We ran DFT-r2SCAN on NbFe4In intermetallic (F-43m) and found that its net moment is 1.3 μB/atom.

When C24H24CoN6O4 (P-1) is calculated with r2SCAN+rVV10, the net moment is 0.1 μB/atom.

When FeMo2S4 (iron molybdenum sulfide) (C2/c) is calculated with DFT-r2SCAN, the net moment is 0.0 μB/atom.

When ScCrGe2 (scandium chromium germanide) (Pbam) is calculated with DFT-r2SCAN, the net moment is 0.0 μB/atom.

When Ca2MnIr4P3 (P-4m2) is calculated with DFT-r2SCAN, the net moment is 0.0 μB/atom.

We ran r2SCAN+rVV10 on Rb3Pb2USe6 (rubidium lead uranium selenide) (C2/m) and found that its net moment is 0.0 μB/atom.

When La6FeNiIn2 intermetallic (I4mm) is calculated with DFT-r2SCAN, the net moment is 0.0 μB/atom.

When YSc2Cu intermetallic (Pnma) is calculated with DFT-r2SCAN, the net moment is 0.0 μB/atom.